When Ta₃Ti₂N₅ [P-6m2] is calculated with SevenNet-0 (machine-learned potential), the formation energy is -1.25 eV per atom. We ran GGA-PBEsol on silver aluminum telluride [P-4m2] and found that its formation energy is -0.25 eV per atom. When strontium carbonate [C2/m] is calculated with SevenNet-0 (machine-learned potential), the formation energy is -2.31 eV per atom. In experiments on SrCO3 (Pnma), the formation enthalpy is -290 kcal/mol (298 K). We ran r²SCAN on Cd₂InBiO₆ [R3] and found that its formation energy is -1.31 eV per atom.